{"compound": "low-density amorphous InGaZnO₄ (5.53 g/cm³)", "system": "O atom (bonded to 1 In and 2 Ga; 3.32 Å from the defect) at interstitial H (charge +1; as a hydroxyl; nearest metals Zn at 2.4 Å, In at 2.6 Å, In at 2.7 Å, Ga at 2.9 Å and In at 3.4 Å)", "method": "r²SCAN", "remark": "such values missed their lab check; a learned potential made the glass; includes a lasting rearrangement of the glass", "¹⁷O quadrupole coupling constant (C_Q) [MHz]": 5.86, "electric-field-gradient (EFG) asymmetry η": 0.33}
{"compound": "Cl-terminated (1̄11) surface of monoclinic HfO₂ with 9.2 Cl atoms per nm²", "system": "reaction Hf(tfac)2* + 2 Cl* → Hf vacancy + HfCl2(tfac)2(g) (tfac = trifluoroacetylacetonate) at a top Hf atom (originally bonded to 4 O and 3 Cl), periodic surface cell, 1.31 nm² in area", "method": "RPBE//r2SCAN+rVV10", "remark": "not checked against measurements; includes the strain of a crowded layer; may include a rearrangement of the surface", "energy to desorb the etch product [eV]": -1.52}
{"compound": "dissociation of adsorbed CH₃NCH into adsorbed CH₃NC and H on Mo(111)", "method": "RPBE//rev-vdW-DF2", "intrinsic activation energy of the surface step, from the adsorbed reactant [eV]": 0.34}
{"compound": "silicon-I", "system": "substitutional Sb, q = +1, n_def = 1 × 10²⁰ cm⁻³, no scattering by free carriers", "method": "HSE06 (partly with r2SCAN force constants) + T-matrix and Boltzmann transport", "remark": "the same calculation in r2SCAN missed its lab check on dopants that give free carriers", "mean defect scattering rate of 1 THz phonons [ns⁻¹]": 0.36, "mean defect scattering rate of 1.5 THz phonons [ns⁻¹]": 2.6, "mean defect scattering rate of 2 THz phonons [ns⁻¹]": 17, "mean defect scattering rate of 3 THz phonons [ns⁻¹]": 310, "mean defect scattering rate of 4 THz phonons [ns⁻¹]": 85, "mean defect scattering rate of 6 THz phonons [ns⁻¹]": 67}
{"compound": "NO/W(110), clean surface", "system": "intact molecule, surface coverage 0.88 nm^-2", "method": "r2SCAN+rVV10", "remark": "at best metastable, as a reacted form is lower in r2SCAN+rVV10", "shortest N(adsorbate)-W(surface) bond length [Å]": 2.02, "shortest O(adsorbate)-W(surface) bond length [Å]": 1.96, "largest change in N–O bond distance upon adsorption [Å]": 0.296}
{"compound": "α-cristobalite SiO₂(101) slab terminated with F at an areal density of 4.9 nm⁻²", "system": "etch step (*O)2SiF2 + CHF3(g) → (*O)SiF3 + *OCHF2 (CHF3 breaking the Si-O back bond; once the site has reacted with 1 HF), simulation box with 1.63 nm² in-plane area", "method": "r2SCAN+rVV10", "change in surface-normal dipole per cell with products adsorbed vs. the pre-reaction surface (outward positive) [e Å]": -0.08}
{"compound": "BCl3 adsorbed on Ru(0001)", "method": "rev-vdW-DF2", "remark": "this method missed its lab check", "adsorbate binding energy (negative = attractive) [eV]": -1.66, "formation energy (gas-phase references: HCl, BH₃, H₂) [eV]": -4.07}
{"compound": "α-Al₂O₃(0001) following HF adsorption on the bare surface to θ = 5.1 nm⁻²", "system": "removal of one surface atom as AlF3(g), periodic surface cell, 1.37 nm² in area", "method": "HSE06//r2SCAN+rVV10", "remark": "not checked against measurements; a rebuilt layer, which a real surface needn't reach; an upper bound", "energy cost of removal at the easiest site found, with any ligands abstracted from the surface [eV]": 4.97}